InGaZnO4 (amorphous, low density, 5.53 g/cm³), O atom (bonded to 1 In, 1 Ga and 1 Zn; to 2 Ga and 1 Zn without the defect; 3.78 Å from the defect) at an O vacancy (charge +2; the missing O was bonded to 3 In and 1 Zn; nearest metals In at 2.2 Å, In at 2.4 Å, In at 2.8 Å, In at 3.3 Å and Zn at 3.5 Å)
functional: LAK on r²SCAN geometries
remark: such values missed their lab check; a learned potential made the glass; includes a lasting rearrangement of the glass
quadrupole coupling C_Q of ¹⁷O: 5.48 MHz

amorphous In-Zn mixed oxide with a molar In-to-Zn ratio of 1:3, O atom (bonded to 5 Zn; to 4 Zn without the defect; 3.75 Å from the defect) at interstitial H (charge -1; as a hydroxyl; nearest metals Zn at 2.2 Å, Zn at 2.4 Å, Zn at 2.4 Å, Zn at 2.4 Å and Zn at 2.4 Å)
functional: LAK on r²SCAN geometries
remark: such values missed their lab check; a learned potential made the glass; it may ionize in a larger cell; metals trap two of the electrons, and in HSE06 such forms are almost never as stable as charge +1
quadrupole coupling C_Q of ¹⁷O: 2.45 MHz